First-principles data

* AgSbS$_2$ (silver antimony disulfide) (space group Pnma, no. 62), (100) face, 12.4 Å thick film: PET-OMAD-S (machine-learned potential) surface energy per unit area 0.33 J m⁻²
* Fe5As (space group Cmmm), (010) surface, 17.8 Å film: r²SCAN (remark: doubtful) surface energy per unit area 2.69 J m⁻²
* MgY$_2$S$_3$ (space group P$\bar{3}$m1, no. 164), (10$\bar{1}$0) face, 9.8 Å thick film: HSE06 (remark: doubtful: it includes the strain energy of another functional's geometry) surface energy per unit area 1.26 J m⁻²
* fluorite-type PtSn$_2$, (110) face, 4.6 Å thick film: PBEsol surface energy per unit area 0.82 J m⁻²
* Pt$_3$Ni$_2$Al (space group Cmmm, no. 65), (010) face, 5.8 Å thick film: EAM (force field) surface energy per unit area 2.01 J m⁻²
* MgCd$_2$S$_3$ (space group Cmc2$_1$, no. 36), (010) face, 10.6 Å thick film: PBEsol surface energy per unit area 0.45 J m⁻²
* Au$_3$In$_2$Sn (space group P2$_1$/m, no. 11), (010) face, 5.8 Å thick film: HSE06 (remark: doubtful: it includes the strain energy of another functional's geometry) surface energy per unit area 0.57 J m⁻²
* GdRuO$_4$ (space group P2$_1$/c, no. 14), (001) face, 10.8 Å thick film: SevenNet-l3i5 (machine-learned potential) (remark: not the ground state) surface energy per unit area 0.85 J m⁻²
* tetragonal CePdAl$_3$, (100) face, 6.4 Å thick film: PBEsol surface energy per unit area 1.54 J m⁻²
* Pt$_2$Al (space group Pnma, no. 62), (100) face, 8.1 Å thick film: PET-OMat-S (machine-learned potential) surface energy per unit area 1.74 J m⁻²
* NbNiAs (space group Pnma, no. 62), (001) face, 7.2 Å thick film: BLYP (remark: doubtful: it includes the strain energy of another functional's geometry) surface energy per unit area 1.06 J m⁻²
* Pd$_4$Bi$_3$ (space group I4/mmm, no. 139), (101) face, 10.4 Å thick film: HSE03 (remark: doubtful: it includes the strain energy of another functional's geometry) surface energy per unit area 0.76 J m⁻²